Compound & Space group & Case & Functional & Remark & a$_{iso}$(¹⁷O) [MHz] & A$_{dip}$(¹⁷O) (A∥ = A$_{iso}$ + 2A_dip) [MHz] \\
\hline
β-Ga2O3 & C2/m & Fe on Ga's site next to Ge on Ga's site, charge 0, spin 2, on the Ga site with 4 O at a mean 1.84 Å and the Ga site with 6 O at a mean 2.00 Å, about C1 symmetry, nucleus: O with 2 Ga at 1.79 to 1.90 Å and 1 Fe at 2.06 Å, 2.06 Å from the atom with the most spin & r2SCAN on HSE06 geometries & in a test radical the isotropic part was over 25% off the all-electron value & -13.1 & -1.87 \\